* SrReF6 (001) (Fm-3m, No. 225), film 13.0 angstroms in thickness: DFT-HSE06 calculated E_gap 3.63 eV
* La2Au6Al (11-20) (P-3m1, No. 164), film 12.5 angstroms in thickness: r2SCAN+SOC calculated E_gap 0.00 eV
* ScZr2N3 (10-10) (P-3m1, No. 164), film 8.3 angstroms in thickness: DFT-HSE06 calculated E_gap 0.00 eV
* LaRuAsO (P4/nmm), (100) surface, 8.2 Å film: DFT-HSE06 calculated E_gap 0.00 eV
* Ti3Co5Al2 (110) (P4/mmm, No. 123), film 6.2 angstroms in thickness: DFT-PBEsol calculated E_gap 0.00 eV
* FeSeS (010) (P21/c, No. 14), film 8.3 angstroms in thickness: DFT-HSE06 (remark: doubtful: the k-points may have missed a band edge, or a crossing of bands) calculated E_gap 1.54 eV
* Pd2AgGa (110) (P4/mmm, No. 123), film 6.2 angstroms in thickness: mBEEF calculated E_gap 0.00 eV
* SrNi2In2 (110) (C2/m, No. 12), film 11.4 angstroms in thickness: HISS calculated E_gap 0.00 eV
* FeRh3Al2 (101) (P4/mmm, No. 123), film 5.6 angstroms in thickness: DFT-r2SCAN calculated E_gap 0.00 eV
* Ga2Al2P3As (Cmm2): WC calculated E_gap 1.20 eV
* Zr2CoNiSb2 (110) (I-42d, No. 122), film 6.4 angstroms in thickness: BEEF-vdW calculated E_gap 0.00 eV
* Sc4CP2 (010) (Pbam, No. 55), film 5.2 angstroms in thickness: DFT-HSE06 calculated E_gap 0.00 eV
* NiAgCu2Al6 (P3m1, No. 156): DFT-r2SCAN calculated E_gap 0.00 eV
* ScV4Ru5 (P4/mmm): HISS calculated E_gap 0.00 eV
* ordered Pt3Ge1.5Si0.5 (010) (Amm2, No. 38), film 5.2 angstroms in thickness: BEEF-vdW calculated E_gap 0.00 eV
* Sr3Mg2 (P4/mmm, No. 123): DFT-HSE06 calculated E_gap 0.00 eV